According to HSE06 ΔSCF, a Si atom (bonded to 5 O at 1.65 to 1.83 Å; 2.3 Å from the defect's centre; 1.1 Å into the amorphous SiO2 from the interface) at interstitial H (charge +1; 1.5 Å into the amorphous SiO2 from the interface) in a stack of monoclinic HfO2(001) on amorphous SiO2 (remark: atoms' shifts narrowly missed their lab check; one small model of the interface; the frozen core made Si's shifts 12% too large in test molecules) has a Si 2p core-level shift relative to the same atom in the defect-free structure of 1.27 eV.

At the r²SCAN ΔSCF on HSE06 geometries level, a Si atom (bonded to 4 O at 1.62 to 1.64 Å; 2.8 Å from the defect's centre; 3.7 Å into the amorphous SiO2 from the other interface) at an O vacancy (charge +2; 5.1 Å into the amorphous SiO2 from the interface) in a stack of SiO2 on Si3N4 (remark: atoms' shifts narrowly missed their lab check; one small model of the interface; the frozen core made Si's shifts 12% too large in test molecules) shows a Si 2p core-level shift relative to the same atom in the defect-free structure of 1.16 eV.

At the r²SCAN ΔSCF on HSE06 geometries level, a Si atom (bonded to 1 H at 1.50 Å, 1 O at 1.73 Å and 3 Si at 2.35 to 2.53 Å; bonded to the added H; 0.6 Å into the Si from the interface) at a regular Si-Si bond with added H (charge -1; 0.3 Å into the amorphous SiO2 from the interface) in a stack of SiO₂ on (001) silicon (remark: atoms' shifts narrowly missed their lab check; one small model of the interface; the passivant doesn't stay bonded at the defect; the frozen core made Si's shifts 12% too large in test molecules) shows a Si 2p core-level shift relative to the same atom in the defect-free structure of -0.87 eV.

According to PBEsol ΔSCF on HSE06 geometries, a Si atom (bonded to 1 H at 1.67 Å and 4 Si at 2.34 to 2.47 Å; bonded to the added H; 6.5 Å into the Si from the interface) at interstitial H (charge -1; 7.4 Å into the Si from the interface) in a stack of Si₄O₅N₂ on (001) silicon (remark: atoms' shifts narrowly missed their lab check; one small model of the interface; the frozen core made Si's shifts 12% too large in test molecules) has a Si 2p core-level shift relative to the same atom in the defect-free structure of -0.42 eV, an initial-state Si 2p binding energy shift relative to the same atom in the defect-free structure of -0.43 eV and a contribution of final-state screening to the silicon 2p XPS shift compared with the same atom without the defect of 0.01 eV.

At the PBEsol ΔSCF on HSE06 geometries level, a Si atom (bonded to 4 O at 1.61 to 1.66 Å; 3.1 Å from the defect's centre; 2.0 Å into the amorphous SiO2 from the interface) at a Si dangling bond (backed by three C) (charge -1; 0.2 Å into the 4H-SiC from the interface) in a stack of 4H-SiC(1-100) with an overlayer of SiO₂ (remark: atoms' shifts narrowly missed their lab check; one small model of the interface; the frozen core made Si's shifts 12% too large in test molecules; includes this model's interface dipole) shows a shift in the silicon 2p core-electron binding energy from its mean inside the pristine 4H-SiC of 1.09 eV, a Si 2p ΔBE (initial-state part, ref. mean BE inside 4H-SiC without the defect) of 0.22 eV and a final-state (FS) part of the silicon 2p photoemission line shift from the interior average of the 4H-SiC in the absence of the defect of 0.87 eV.

According to r²SCAN ΔSCF, the Ta_Hf-Si_Hf complex in ordered Hf₀.₅Zr₀.₅O₂ (space group Pc, no. 7) (polar orthorhombic phase, Hf and Zr in alternate (001) planes, charge -1, atom: Si with 3 O at 1.73 to 1.79 Å, part of the defect) (remark: such values missed their lab check; the frozen core may make Si's shifts 10 to 20% too large) has a Si 2p core-level shift with respect to Si_Hf in the 0 charge state of -2.89 eV, an initial-state contribution to the Si 2p core-level shift relative to substitutional Si on the Hf site in charge state 0 of -2.06 eV and a Si 2p XPS shift due to final-state effects (referenced to silicon substituting for hafnium in the 0 charge state) of -0.83 eV.

At the PBEsol ΔSCF on HSE06 geometries level, a Si atom (bonded to 3 O at 1.61 to 1.62 Å and 1 N at 1.69 Å; bonded to the added N; 5.2 Å into the amorphous SiO2 from the other interface) at an O vacancy with added NH (charge 0; 6.3 Å into the amorphous SiO2 from the interface) in a stack of a-SiO₂/a-InGaZnO₄ stack (model 2) (remark: atoms' shifts narrowly missed their lab check; one small model of the interface; the frozen core made Si's shifts 12% too large in test molecules) shows a Si 2p core-level shift relative to the same atom in the defect-free structure of -0.39 eV, an initial-state Si 2p binding energy shift relative to the same atom in the defect-free structure of -0.29 eV and a contribution of final-state screening to the silicon 2p XPS shift compared with the same atom without the defect of -0.10 eV.

At the LAK ΔSCF on r²SCAN geometries level, a Si atom (bonded to 3 O at 1.63 to 1.65 Å and 1 Si at 2.41 Å; 1.5 Å from the defect's centre; 3.0 Å into the amorphous SiO2 from the electrode's outer plane) at an O vacancy (3.9 Å into the amorphous SiO2 from the electrode's outer plane) in a stack of amorphous SiO₂ sandwiched between TaN(001) electrodes with 4.0 additional O atoms/nm² (remark: atoms' shifts narrowly missed their lab check; one small model of the interface; the shift's zero is unsure by a few tenths of an eV; the frozen core made Si's shifts 12% too large in test molecules) shows a Si 2p binding energy shift with respect to the average in defect-free amorphous SiO₂ at 3–5.5 Å from the metal of -1.07 eV.

According to HSE06 ΔSCF, a Si atom (bonded to 3 O at 1.60 to 1.75 Å and 1 Hf at 2.96 Å; 1.3 Å from the defect's centre; 0.2 Å into the amorphous SiO2 from the interface) at an O vacancy (charge 0; 0.4 Å into the orthorhombic Hf0.5Zr0.5O2 from the interface) in a stack of layer of (100)-oriented o-Hf₀.₅Zr₀.₅O₂ with an amorphous SiO₂ underlayer (remark: atoms' shifts narrowly missed their lab check; one small model of the interface; the alloy is an ordered stand-in; the frozen core made Si's shifts 12% too large in test molecules) has a Si 2p core-level shift relative to the same atom in the defect-free structure of -1.18 eV.

According to PBEsol ΔSCF on HSE06 geometries, a Si atom (bonded to 3 O at 1.62 to 1.65 Å and 1 Ga at 2.49 Å; 2.9 Å from the defect's centre; 1.7 Å into the amorphous SiO2 from the interface at the Ga face (0001) of GaN) at an O vacancy with added H (charge -1; 0.9 Å into the amorphous SiO2 from the interface at the Ga face (0001) of GaN) in a stack of SiO₂/GaN system (polar GaN orientations) (remark: atoms' shifts narrowly missed their lab check; one small model of the interface; atoms move off their sites; the frozen core made Si's shifts 12% too large in test molecules) has a Si 2p binding energy shift relative to the average inside the defect-free amorphous SiO₂ of -1.89 eV, a Si 2p initial-state shift with respect to the average binding energy in the interior of the amorphous SiO₂ without the defect of -0.89 eV and a final-state relaxation component of the silicon 2p photoemission shift from the average line inside the amorphous SiO₂ before the defect is introduced of -1.00 eV.

At the PBEsol ΔSCF on HSE06 geometries level, a Si atom (bonded to 3 Si at 2.33 to 2.35 Å; 0.0 Å from the defect's centre; 0.5 Å into the Si0.75Ge0.25 from the interface) at a Si dangling bond (backed by three Si, a centre of the Pb family) (charge -1; 0.5 Å into the Si0.75Ge0.25 from the interface) in a stack of SiO2 on Si0.75Ge0.25(110) strained to Si (remark: atoms' shifts narrowly missed their lab check; one small model of the interface; the frozen core made Si's shifts 12% too large in test molecules) shows a Si 2p core-level shift relative to the same atom in the defect-free structure of -1.27 eV, an initial-state Si 2p binding energy shift relative to the same atom in the defect-free structure of -0.96 eV and a contribution of final-state screening to the silicon 2p XPS shift compared with the same atom without the defect of -0.31 eV.

According to PBEsol ΔSCF on HSE06 geometries, a Si atom (bonded to 1 H at 1.48 Å, 2 Si at 2.32 to 2.33 Å and 1 Ge at 2.38 Å; bonded to the added H; 1.6 Å into the Si0.75Ge0.25 from the Si0.75Ge0.25/SiO2 interface at the channel's upper face) at a Si vacancy with added 2 H (charge 0; 2.5 Å into the Si0.75Ge0.25 from the Si0.75Ge0.25/SiO2 interface at the channel's upper face) in a stack of HfO₂/SiO₂ on (001) Si₀.₇₅Ge₀.₂₅ coherently strained to silicon (remark: atoms' shifts narrowly missed their lab check; one small model of the interface; the alloy is an ordered stand-in; the frozen core made Si's shifts 12% too large in test molecules) has a Si 2p core-level shift relative to the same atom in the defect-free structure of -0.10 eV, an initial-state Si 2p binding energy shift relative to the same atom in the defect-free structure of -0.25 eV and a contribution of final-state screening to the silicon 2p XPS shift compared with the same atom without the defect of 0.15 eV.